First-principles data

1. BaAuGe, (11-20)-oriented slab, about 9 Å thick (on the ordered crystal's own axes), with Sr for the outermost Ba: TM workfunction 3.53 eV
2. (010)-oriented GaAl3N2P2 surface [Cm], 6.9 Å film: r2SCAN meta-GGA electron affinity 3.51 eV
3. NbCo6Al5 [Cmmm], (010) surface, 6.1 Å film: vdW-DF2 mean density of states in a window of roughly ±0.2 eV centred on EF 0.836 states/eV per atom, spin polarisation in the vicinity of the Fermi level -9.82 %
4. powellite (CaMoO4), Gd(Ca), 1 in 4: DFT (PBEsol) substitutional energy -0.26 eV
5. Na4HF3 [Pm-3m], Li substituting for Na (next to 4 F and 2 H), 1 in 16: r2SCAN meta-GGA substitutional energy -0.10 eV
6. Zr5NbCN5 [P4/mmm], neutral V(N) (next to 1 Nb and 5 Zr), 48-atom cell: HSE06 hybrid DFT mean density of states in a window of roughly ±0.4 eV centred on EF 0.253 states/eV per atom
7. Ta3Nb2TiC6 [P-1], Si(C) (next to 2 Nb, 3 Ta and 1 Ti), 1 in 12: HSE06 hybrid DFT substitutional energy 3.68 eV
8. In2Ga3N5 [I-4m2], neutral Cu(i), 50-atom cell, from the pure elements: HSE06 hybrid DFT (remark: doubtful: it includes the strain energy of another functional's geometry) defect formation enthalpy ΔHf 3.82 eV